First-principles data

Compound, Space group, System, Functional, Result
W-Mo compound W2Mo, "Fmmm, #69", -, r²SCAN, D(E) averaged from about 0.2 eV below to about 0.2 eV above EF 0.456 states/eV per atom; mean Fermi velocity ⟨vF⟩ 7.765 10⁵ m/s
B2 AlPd, "Pm-3m, #221", -, optB88-vdW, D(E) averaged from about 0.2 eV below to about 0.2 eV above EF 0.303 states/eV per atom; mean Fermi velocity ⟨vF⟩ 10.93 10⁵ m/s
Cu3Au-type HfRh3(1 1 1) surface, -, t_film = 6.7 Å, r²SCAN, D(E) averaged from about 0.2 eV below to about 0.2 eV above EF 1.011 states/eV per atom
Li-Zn compound Li2Zn, "R3m, #160", "(11-20) slab, t_film = 5.7 Å", GGA-PBE, D(E) averaged from about 0.2 eV below to about 0.2 eV above EF 0.403 states/eV per atom